PBEsol+D3(BJ) predicts that a 2D sheet of As₂Sb₂SeS₅ (remark: doubtful) has an electron affinity of 4.64 eV. DFT-PBE predicts that a neutral O interstitial in YScAlN3 in C2/m (36-atom cell, from the pure elements) has an E_form of -0.05 eV.